| compound | space group | system | method | result |
|---|---|---|---|---|
| SSe₂Sn₂Te | Imm2 | (110) surface plane, film thickness 10.9 Å | N12 | DOS within ~0.2 eV of E_F 0.301 states/eV per atom |
| AlB2-type VB2 | P6/mmm | (10-11) surface, 15.6 Å film | hybrid DFT (HSE06) | DOS within ~0.2 eV of E_F 0.265 states/eV per atom |
| AgCoCu₂ | R3m | - | DFT-PBEsol | DOS within ~0.2 eV of E_F 0.709 states/eV per atom; average Fermi velocity 4.108 10⁵ m/s; spin polarisation near the Fermi level -56.38 %; largest local spin magnetic moment μ_spin 1.706 μB |
| TiNb2Ru6Al3 | Immm | (001) surface, 12.9 Å film | hybrid DFT (HSE06) | DOS within ~0.2 eV of E_F 0.241 states/eV per atom |
| HfVAu4 | P4/mmm | (110) surface, 4.9 Å film | hybrid DFT (HSE06) | DOS within ~0.2 eV of E_F 0.472 states/eV per atom; spin polarisation near the Fermi level -20.32 %; largest local spin magnetic moment μ_spin 2.519 μB |
| TaWMo2 | Immm | (100) surface, 11.1 Å film | DFT-PBEsol | DOS within ~0.2 eV of E_F 0.880 states/eV per atom |
| C₂HfTaV | R3m | (112̄0) surface plane, film thickness 9.3 Å | r²SCAN+D3(BJ)-ATM | DOS within ~0.2 eV of E_F 0.445 states/eV per atom |
| Sc4IrBi2 | I4/mcm | (101) surface, 12.3 Å film | DFT (LDA) | DOS within ~0.2 eV of E_F 0.704 states/eV per atom |
| GeTiV | I4/mmm | (001) surface plane, film thickness 13.8 Å | r²SCAN+D3(BJ) | DOS within ~0.2 eV of E_F 0.714 states/eV per atom |
| Hf₃In₃Ti₂ | P6₃/mcm | (112̄0) surface plane, film thickness 8.2 Å | r²SCAN+SOC | DOS within ~0.2 eV of E_F 1.372 states/eV per atom |
| NbSbSi | P4/nmm | (100) surface plane, film thickness 7.3 Å | DFT (LDA) | DOS within ~0.2 eV of E_F 0.649 states/eV per atom |
| Al₂Ir₃Mo | P4/mmm | (110) surface plane, film thickness 12.2 Å | r²SCAN+SOC | DOS within ~0.2 eV of E_F 0.478 states/eV per atom |